1. Ta (space group P6/mmm): DFT-r2SCAN mass density 16.11 g/cm3, E_hull (compound itself excluded from the hull) 123 meV atom⁻¹, atomization energy per atom 7.84 eV atom⁻¹, DOS at the Fermi level 0.84 per eV per atom; vs experiment: Ta (Im-3m): cohesive energy = 8.02 eV per atom (sublimation energy); Ta (cubic, Im-3m): density = 16.6 g/cm³
2. ZnTi₂O₄ (space group R3m, No. 160): DFT-r2SCAN mass density 4.93 g/cm3, E_hull (compound itself excluded from the hull) 118 meV atom⁻¹, atomization energy per atom 5.91 eV atom⁻¹, DOS at the Fermi level 0.32 per eV per atom
3. V₃(PO₄)₂ (space group P4₃32, No. 212): r2SCAN+U mass density 4.21 g/cm3, E_hull (compound itself excluded from the hull) 32 meV atom⁻¹
4. BaAgAsS₃ (space group P2₁/c, No. 14): r2SCAN+rVV10 mass density 4.71 g/cm3, E_hull (compound itself excluded from the hull) 22 meV atom⁻¹, atomization energy per atom 3.93 eV atom⁻¹